Simulation summary

trigonal CaIn2Ge2 (No. 164), (11-20) surface plane, 8.9 Å slab by TM (remark: doubtful) → work function 3.8 eV
tetragonal CoCu8 (No. 139), (101) surface plane, 9.7 Å slab by HSE06 hybrid DFT (remark: doubtful: it includes the strain energy of another functional's geometry) → surface energy γ 1.5 J/m^2
cubic Ir7Zn (No. 225), neutral point defect C_i, 32-site supercell by HISS (remark: doubtful) → DOS within ~0.4 eV of EF 0.464 states/eV per atom
trigonal SnTe (No. 164), neutral point defect F_i, 36-site supercell by r2SCAN meta-GGA → DOS within ~0.4 eV of EF 0.159 states/eV per atom
cubic HfMnIrRh (No. 216) by r²SCAN-L → DOS within ~0.2 eV of EF 0.351 states/eV per atom, mean magnitude of the group velocity on the Fermi surface 3.887 10⁵ m/s, electron spin polarization in an energy window around EF -7.51 %, largest local spin magnetic moment μ_spin 3.935 μB
monoclinic CdZn4S2Te3 (No. 8), neutral point defect V_S (next to 4 Zn), 30-site supercell by HSE06 hybrid DFT → computed max. energy gap near EF 1.699 eV, computed E_LUMO − E_HOMO 1.699 eV
monoclinic WNb6 (No. 12) by TM → DOS within ~0.4 eV of EF 1.252 states/eV per atom
BeAg2SnTe4 (I-4) by PET-OMat-S (machine-learned potential) → V/N 31 Å³/atom
orthorhombic Fe5Zn (No. 65), (010) surface plane, 11.8 Å slab by PBEsol+DMFT → largest persistent d-electron local moment in the paramagnet 2.343 μB, maximum instantaneous local moment of a d shell 2.627 μB
SnTe2 (Pa-3), Se substituting for Te, 1 in 16 by PET-OMAD-S (machine-learned potential) → substitution energy E_sub -0.6 eV
TiNb, (110)-cut slab, thickness ≈ 10 Å by r2SCAN meta-GGA → computed band gap 0.0 eV
tetragonal TiTaSi (No. 129), (101) surface plane, 9.6 Å slab by DFT (PBEsol) → work function 3.4 eV
trigonal Mg2Ti4CN (No. 164), (11-20) surface plane, 6.1 Å slab by DFT (PBEsol) → work function 3.3 eV
triclinic Ga7Al3 (No. 2), neutral point defect V_Ga (site 1 of 4), 30-site supercell by DFT (PBEsol) → DOS within ~0.4 eV of EF 0.399 states/eV per atom
orthorhombic SiGe (No. 25), neutral point defect V_Si (site 1 of 5), 64-site supercell by r2SCAN meta-GGA (remark: doubtful: a label or description may not fit the structure that was computed) → computed E_LUMO − E_HOMO 0.000 eV
ScTaS4 (P2/m), sheet, 2 layers by HSE06+D3 → computed direct gap Eg,dir 0.782 eV